Simulation summary

Q: What does r2SCAN give for Ca2Rh3As3 (Immm)?
A: The calculated bandgap is 0.00 eV.

Q: What does r²SCAN+rVV10 give for orthorhombic ClHoO3Te (No. 62)?
A: The theoretical density is 5.54 g/cm³ and the E_hull (compound itself excluded from the hull) is -8 meV per atom.

Task: estimate the the study of a magnetic slab (r²SCAN) result for XA-type CoFe2Si.
Answer: calculated insulating-spin-channel gap at the slab surface 0.00 eV

Q: What does r2SCAN give for the orthorhombic Au2NaSi(201) surface (No. 62)?
A: The E_surf is 0.59 J/m^2.

Q: What does r²SCAN+rVV10 give for the orthorhombic lutetium orthoaluminate(121) surface (No. 62)?
A: The E_surf is 1.99 J/m^2.

Q: What does r²SCAN+U give for DyVO3 (Pnma)?
A: The E_form is -3.32 eV per atom.

Q: What does r2SCAN give for cubic AlCr3 (No. 223)?
A: The shear modulus G is 70 GPa and the E-modulus is 166 GPa.

Task: estimate the r²SCAN+rVV10 result for the orthorhombic Se4SnSrZn(110) surface (No. 43).
Answer: E_surf 0.39 J/m^2

Task: estimate the r2SCAN result for the tetragonal Ba2CuIrO6(101) surface (No. 87).
Answer: E_vac − E_VBM 4.27 eV

Task: estimate the r2SCAN result for the hexagonal Ge3Sc5(0001) surface (No. 193) (remark: on (0001), with the saddle 0.39 eV below the gas).
Answer: DFT-r2SCAN reaction barrier for NH3 dissociation starting from the free molecule and clean surface 0.00 eV

Q: What does r2SCAN give for the cadmium gallium oxide spinel(311) surface (remark: may be polar)?
A: The E_surf is 1.33 J/m^2.

Q: What does r²SCAN+rVV10 give for tetragonal GaInSe4Zn (No. 82)?
A: The theoretical density is 5.27 g/cm³, the E_hull (compound itself excluded from the hull) is 2 meV per atom and the cohesive energy per atom is 3.34 eV per atom.

Task: estimate the r2SCAN result for the orthorhombic Cr4Si5Zr2(001) surface (No. 72).
Answer: workfunction 3.86 eV

Task: estimate the r2SCAN result for the (103) surface of CeCo2Ge2 (I4/mmm).
Answer: E_surf 1.31 J/m^2

Q: What does r2SCAN give for hexagonal AlPdY?
A: The calculated bandgap is 0.00 eV.

Task: estimate the PBEsol result for Sc3GaN (Pm-3m).
Answer: incompressibility 120 GPa